DFT results

Heusler ScPd$_{2}$Sn, uniaxial strain ∥ [001]: +3%, transverse dimensions constant; HSE03; density of states N(E) averaged over approximately E$_{F}$ ± 0.2 eV 0.393 states/eV per atom; Fermi-surface average of v$_{F}$ 6.163 10⁵ m/s
Mg$_{2}$BiN (R$\bar{3}$m); GGA-PBEsol; lowest Γ-point phonon frequency excluding acoustic modes (imaginary reported as negative) 44.88 cm-1
Ba$_{2}$AlVO$_{6}$ (Fm$\bar{3}$m); N12; electron effective mass 1.35 m_e
SnGe2SSeTe (#8); GGA-PBEsol; formation energy per atom -0.25 eV per atom
Ba$_{2}$ZrGeO$_{6}$ (Fm$\bar{3}$m); rigid-ion Morse (force field); atomic volume 13.2 A^3/atom
Ca$_{3}$ZnAl$_{3}$Sn$_{2}$ (P$\bar{6}$2m); SevenNet-0 (machine-learned potential); atomic volume 23.4 A^3/atom
NbNi6Cd (P4/mmm); GGA-PBEsol; formation energy per atom -0.16 eV per atom
In4NAs3 (Amm2), on the lattice of In4NP3; r²SCAN (remark: without LO-TO splitting); ω$_{max}$(Γ) 487 cm-1
Ga$_{2}$Al$_{2}$NP$_{3}$ (C2); GGA-PBEsol; harmonic average of the effective mass of holes over crystal directions 0.308 m_e; polycrystalline shear modulus in the Voigt-Reuss-Hill approximation 56.99 GPa; VRH Young's modulus 144.5 GPa; VRH Poisson's ratio 0.268; calculated Vickers hardness (empirical relation) 8.605 GPa
Mg$_{3}$ZnS$_{2}$Te$_{2}$ (R3m); PET-OMat-S (machine-learned potential); single-crystal elastic constant C44 11.00 GPa; VRH Poisson's ratio 0.341; longitudinal acoustic velocity (polycrystalline average) 4.291 km s⁻¹; speed of sound (shear waves, polycrystal) 2.110 km s⁻¹; Debye temperature derived from elastic moduli 234.0 K
Sr$_{2}$Lu$_{2}$Cu$_{2}$SeS$_{5}$ (Cm); GGA-PBEsol (remark: doubtful); static dielectric constant ε$_{0}$ 15.4
ScZr$_{2}$MgN (P4/mmm); SG4; density of states N(E) averaged over approximately E$_{F}$ ± 0.2 eV 0.471 states/eV per atom; polycrystalline shear modulus in the Voigt-Reuss-Hill approximation 82.93 GPa; VRH Young's modulus 202.9 GPa; single-crystal elastic constant C11 257.0 GPa; single-crystal elastic constant C12 73.48 GPa; single-crystal elastic constant C13 60.68 GPa
half-Heusler TiIrAs, -1% (001) biaxial strain; LDA; calculated minimum vertical band gap 1.002 eV
AlGaS$_{2}$Te (Cc); r²SCAN; highest Γ-point phonon frequency of the simulation cell 443.7 cm-1; ΔH$_{mix}$ relative to Ga$_{2}$S$_{2}$Te (I41md) and Al$_{2}$S$_{2}$Te (I41md) 0.692 meV per atom
GaAl$_{2}$As$_{3}$ (C222$_{1}$); GGA-PBEsol; atomic volume 22.8 A^3/atom
Li$_{4}$Zr$_{2}$Se$_{3}$S$_{3}$ (Cm); GGA-PBEsol (remark: doubtful); static dielectric constant ε$_{0}$ 28.1
TaMoZn$_{4}$ (F$\bar{4}$3m); HSE12; density of states N(E) averaged over approximately E$_{F}$ ± 0.2 eV 0.247 states/eV per atom
YZrIr$_{2}$Al (I$\bar{4}$m2), -1.2% strain applied along the [001] axis; HSEsol+SOC; calculated band gap 0.00 eV
Li2Ga2SeSTe2 (P1, #1); PET-OMAD-S+D3(BJ) (machine-learned potential); formation energy per atom -0.75 eV per atom
Nb$_{3}$W (Pm$\bar{3}$n), sheared by +3.38% between the [001] and [110] axes; HSE (remark: without LO-TO splitting); ω$_{max}$(Γ) 250 cm-1
CuSc2AsS2 (I-4m2); LDA; harmonic average of the effective mass of holes over crystal directions 1.081 m_e
magnesium dibromide (R$\bar{3}$m); PET-MAD-S 1.6+D3(BJ) (machine-learned potential) (remark: without LO-TO splitting); ω$_{max}$(Γ) 312 cm-1
CsKLi$_{2}$ZrTe$_{4}$ (P2); WC (remark: doubtful: it includes the strain energy of another functional's geometry); formation energy per atom -0.99 eV per atom
praseodymium orthochromite (R$\bar{3}$c); HSE; largest local magnetic moment (spin contribution) 2.408 μ_B; vs experiment: PrCrO3 (Pnma): ordered moment 2.46 μB (for Cr, 4.2 K)